First-principles data

m-zirconia, complex of germanium replacing zirconium and scandium replacing zirconium, charge 0, spin 1/2, about C1 symmetry, nucleus: Zr with 7 O at 2.04 to 2.33 Å, 2.17 Å from the atom with the most spin / PBEsol on HSE06 geometries (remark: a lower, rearranged state exists; the isotropic part is numerically unsure by about 3 MHz; the isotropic part lacks core polarization) / isotropic component of the ⁹¹Zr hyperfine tensor: 8.94 MHz
amorphous In-Zn-O with In:Zn = 5:1, In atom (neighbours O at 2.09, 2.10, 2.14, 2.18 and 2.24 Å; nearest metal In at 3.17 Å; 2.1 Å from the defect) at an O vacancy (charge +2; the missing O was bonded to 4 In; nearest metals In at 2.1 Å, In at 2.4 Å, In at 2.6 Å, In at 3.1 Å and In at 3.1 Å) / DFT-r2SCAN (remark: not checked against measurements; a learned potential made the glass; without the cell's charged background, about 0.2 eV higher per unit of positive charge; with the core hole its sign may differ) / initial-state In 1s core-level binding energy shift relative to the In average in the defect-free film: 0.59 eV / initial-state In 1s core-level shift (CLS) from the same atom's binding energy in the pristine structure: 0.34 eV
O vacancy capturing one H in amorphous In-Zn-O (In:Zn = 1:5), mean across sites / DFT-HSE06 (remark: a learned potential made the glass; not checked against measurements; leaves out levels buried in the valence band, so may be too shallow; some of its traps are shallow in r2SCAN, and may ionise in a larger cell) / filled KS defect level vs. CBM, q = -1: -0.48 eV
polar orthorhombic (Pca21) HfO$_2$ with Y on 6.25% of the cation sites and V on 6.25% of the cation sites, fully relaxed, one Hf$_{28}$Y$_2$V$_2$O$_{64}$ special quasirandom structure (SQS), single-domain, x_1 along the long axis and x_3 along P, with P referenced to fluorite / DFT-PBEsol (remark: not checked against measurements) / piezoelectric tensor component d$_{31}$: -5.2 pm/V / piezoelectric tensor component d$_{32}$: -2.3 pm/V / piezoelectric tensor component d$_{15}$: 3.0 pm/V / piezoelectric tensor component d$_{24}$: 8.6 pm/V
exchange reaction TaH$_2$(CH$_3$)Cl$_2$(g) + AlH$_3$(g) → TaH$_3$Cl$_2$(g) + AlH$_2$(CH$_3$)(g) / collision-limit rate theory on ωB97M-V//ωB97X-D3(BJ) (remark: not checked against measurements; no saddle was found, and the real rate may be far lower; the pair may be trapped as a complex) / log10 of an upper limit on the rate constant (cm³ molecule⁻¹ s⁻¹) at 100 °C in the high-pressure limit: -9.4 / log10 of an upper limit on the rate constant (cm³ molecule⁻¹ s⁻¹) at 200 °C in the high-pressure limit: -9.3 / log10 of an upper limit on the rate constant (cm³ molecule⁻¹ s⁻¹) at 300 °C in the high-pressure limit: -9.3 / log10 of an upper limit on the rate constant (cm³ molecule⁻¹ s⁻¹) at 400 °C in the high-pressure limit: -9.2
gas-phase ion-pair formation e⁻ + LaPhCl2 → LaCl2⁺ + Ph⁻ + e⁻ / PBE0-D3(BJ)//ωB97X-D3(BJ) (remark: not checked against measurements) / E$_{th}$ (thermochemical, 0 K): 8.29 eV
amorphous In-Ga oxide (In:Ga = 2:1), In atom (bonded to 6 O; to 5 O without the defect; 2.55 Å from the defect) at interstitial H (charge -1; as a hydroxyl; nearest metals In at 2.4 Å, In at 2.5 Å, In at 2.5 Å, In at 2.6 Å and Ga at 3.0 Å) / DFT-r2SCAN (remark: such values missed their lab check, which had only other elements; a learned potential made the glass; metals trap two of the electrons, and in HSE06 such forms are almost never as stable as charge +1; includes a lasting rearrangement of the glass) / ¹¹⁵In nuclear quadrupole coupling constant (C_Q): 114 MHz / electric-field-gradient (EFG) asymmetry η: 0.78
cubic AuAl$_2$ (purple plague) [Fm$\bar{3}$m], freestanding [100]-oriented nanowire, 0.96 nm in diameter,, 24-atom Al$_{16}$Au$_8$ repeat unit / RPBE on rescaled r2SCAN geometries (remark: not checked against measurements) / excess energy with respect to bulk at 0 K: 0.550 eV atom⁻¹ / excess energy per unit nominal surface area at 0 K: 1.14 J/m2